crystal, symmetry, case, functional, remark, result
cubic ruthenium metal (Ru), Fm-3m, "slip by 1/6[11-2] on (111), 3% compressive strain normal to the plane, including the work done against the constant normal stress", PBEsol on r2SCAN geometries, not checked against measurements, "unstable SFE with out-of-plane relaxation only 671 mJ/m²; generalised stacking fault energy at complete slip, with relaxation restricted to the normal direction -797 mJ/m²"
gaseous MnBr(CO)5⁻, -, "doublet, anion of: bromopentacarbonylmanganese", ωB97X-D3(BJ), -, distance between the manganese and bromine atoms 3.015 Å; min. Mn-C distance (centre to ligand) 1.793 Å; max. central atom-ligand distance d(Mn-C) 1.851 Å; minimum Br-Mn-C angle 81 deg; widest angle at manganese between Mn–Br and Mn–C bonds 179 deg; min ∠C-Mn-C 89 deg
Si2Cl6 adsorbed on the clean RuAl(110) surface, -, 1.00 intact molecules per nm², r2SCAN+rVV10, "this method missed its lab check; at best metastable, as a reacted form is lower in r2SCAN+rVV10", ΔE_ads (negative means binding) -1.52 eV
"Si(100) 2×1 with both atoms of every dimer bearing one H, and Br in place of 3.4 H per nm²", -, "reaction H(surface) + 1/2 Br2(g) → Br(surface) + 1/2 H2(g), surface unit cell of 1.18 nm²", r2SCAN+rVV10, this method missed its lab check on metals, "cumulative average reaction energy up to this coverage, starting from zero -1.44 eV"
baddeleyite (zirconium dioxide), -, "N_O–V_O, charge +1, on the O site with 3 Zr at 2.05 to 2.16 Å and the O site with 4 Zr at 2.15 to 2.27 Å, atom: Zr with 5 O at 2.06 to 2.27 Å and 1 N at 2.08 Å, 2.1 Å from the defect", PBEsol ΔSCF on r2SCAN geometries, "such values missed their lab check, which had only other elements", Zr 3d binding energy shift with respect to the pristine bulk -0.26 eV
anatase TiO2 with 1 Ga for Ti and 1 Ta for Ti in 8 formula units, -, "lowest arrangement found, stress-free, space group P-42m, the ideal anatase cell's axes a ≤ b", LDA, not checked against measurements, lattice constant a 3.745 Å; b 3.745 Å; c-axis length 9.635 Å; volume per formula unit 33.78 Å^3
Tl atom inserted into amorphous Si3N4, -, "total charge +1, sample mean over the set of cells", r2SCAN, a learned potential made the glass, atoms-in-molecules charge of Tl at the migration TS 0.70 e; total spin moment at the transition state (TS) of the hop 0 Bohr magnetons; minimum Tl–neighbour separation at the saddle point of the migration path 2.24 Å; saddle-point strain energy of the amorphous network during migration 5.51 eV
hexagonal zinc(II) oxide (ZnO), P6_3mc, "wurtzite-type, sheared along [0001] on (11-20) with the remaining stresses relaxed to zero", r2SCAN, past the first instability in r2SCAN, strain energy at 28% shear strain 108.7 meV atom⁻¹; strain energy at 29.4% shear strain 118.8 meV atom⁻¹; strain energy at 31.5% shear strain 133.3 meV atom⁻¹; strain energy at 35% shear strain 137.7 meV atom⁻¹
monoclinic Al7 N8 Sc1, Cm, "Ga_Al, ordered alloy, 2a site coordinated by 4 N at an average distance of 1.91 Å, under the growth conditions most favorable for this defect, Δμ_Ga = 0 eV and Δμ_Al = -1.96 eV relative to the elemental phases", r2SCAN with HSE06 band edges, the host itself is unstable; the chemical potentials are unsure; an unsure finite-size correction; not checked against measurements, energy of formation for net charge -3 with the electron chemical potential at the VBM 16.88 eV
an O vacancy near the interface of amorphous Al2O3 on amorphous InGa3Zn2O8, -, "5.1 Å into the amorphous Al2O3 from interface 2, total charge +1, reaction: H in the O vacancy → the vacancy + H on a nearby anion", r2SCAN, one path at one site in one model; the products have a lower arrangement; not checked against measurements, "reverse barrier 0.13 eV; energy difference between final and initial states, E_f − Ei 1.82 eV"
isolated system of one neutral scandium atom and one neutral iron atom, -, "pair energy minus the sum of the isolated-atom energies, lowest state found", scalar-relativistic PBE0, not checked against measurements, interaction energy at a separation of 1.1 Å 29.75 eV; interaction energy at a separation of 1.2 Å 16.01 eV; interaction energy at a separation of 1.3 Å 7.970 eV; interaction energy at a separation of 1.4 Å 3.596 eV; interaction energy at a separation of 1.5 Å 1.487 eV; interaction energy at a separation of 1.6 Å 0.137 eV
3C-silicon carbide, F-43m, "B_Si, ground-state configuration in each charge state", DD-r2SCAN, not checked against measurements, "algebraically smallest eigenvalue of Pij, the elastic dipole tensor, in the 0 charge state (positive if the crystal expands) -8.1 eV; median of the three elastic dipole tensor eigenvalues for the defect with charge 0 (positive when the crystal tends to expand) -8.1 eV; largest principal value of the elastic dipole tensor in charge state 0 (positive for lattice expansion) -0.9 eV"